{"compound": "Co3PtCu4", "space_group": "#10", "method": "optPBE-vdW", "DOS within ~0.2 eV of EF [states/eV per atom]": 1.007, "spin polarisation near the Fermi level [%]": -64.75, "largest local spin magnetic moment μ_spin [μ_B]": 1.726}
{"compound": "Cd5S4Se", "space_group": "#160", "system": "biaxial ε∥ = +0.5%, (0001) plane", "method": "PET-OMAD-S (machine-learned potential)", "elastic strain energy [meV atom⁻¹]": 0.351, "mean in-plane stress (negative in compression) [GPa]": 0.456}
{"compound": "InGaSb2", "space_group": "P4/mmm", "system": "+1% uniaxial strain along [110]", "method": "DFT-PBEsol", "remark": "doubtful: the k-mesh, or the interpolation on it, may be too coarse", "elastic strain energy [meV atom⁻¹]": 0.833, "uniaxial tensile stress (negative in compression) [GPa]": 1.005}
{"compound": "SnPt3Te8", "space_group": "#10", "system": "biaxial ε∥ = -4.5%, (010) plane", "method": "SCAN", "DOS within ~0.4 eV of EF [states/eV per atom]": 0.340}
{"compound": "Mg4Zn3O7", "space_group": "#160", "system": "biaxial ε∥ = -1.5%, (11-20) plane", "method": "DFT (r2SCAN)", "direction-averaged hole mass mh (harmonic mean) [m₀]": 1.288, "elastic strain energy [meV atom⁻¹]": 5.257, "mean in-plane stress (negative in compression) [GPa]": -5.896}
{"compound": "KLi3H4Se4", "space_group": "#3", "method": "DFT (r2SCAN)", "electron band mass [m₀]": 0.41}
{"compound": "BaCu2O3", "space_group": "#65", "method": "BLYP", "DOS within ~0.2 eV of EF [states/eV per atom]": 0.294}
{"compound": "Cd2GeSe4", "space_group": "#40", "method": "MACE-MPA-0 (machine-learned potential)", "B0 [GPa]": 23}
{"compound": "CoO", "space_group": "#216", "system": "moments aligned ↑↑↓↓", "method": "DFT (r2SCAN)", "largest local spin magnetic moment μ_spin [μ_B]": 2.318, "observed": "CoO (rock salt, Fm-3m): ordered moment 3.8 μB (for Co)"}
{"compound": "PbWO4", "space_group": "#15", "system": "constrained to the CeWO4 lattice", "method": "DFT-PBEsol", "average nearest-neighbour interatomic distance [Å]": 1.898, "mean Pb-site bond distance (CN = 8) [Å]": 2.474}
{"compound": "Tl3WO3F3", "space_group": "#146", "system": "under an applied pressure of 2 GPa", "method": "hybrid DFT (HSE06)", "electron band mass [m₀]": 0.63}
{"compound": "Hf2LuCo9", "space_group": "#166", "method": "DFT (r2SCAN)", "cell volume per atom [Å^3/atom]": 13.3}
{"compound": "CV2", "space_group": "#164", "method": "PBEsol+DMFT", "max. long-lived d moment (PM state) [μ_B]": 0.095, "largest unscreened (instantaneous) d-shell local moment [μ_B]": 1.770, "ratio of the quasiparticle effective mass to the band mass": 1.209}
{"compound": "HfRe2S3Se2Te", "space_group": "#8", "method": "rev-vdW-DF2", "direction-averaged hole mass mh (harmonic mean) [m₀]": 1.569}
{"compound": "Pb3SeTe2", "space_group": "#65", "system": "under an applied pressure of 4 GPa", "method": "DFT (r2SCAN)", "calculated band gap [eV]": 0.00}
{"compound": "Sr6N2BiAs", "space_group": "#225", "method": "PET-OMAD-S+D3(BJ) (machine-learned potential)", "formation energy [eV per atom]": -1.05}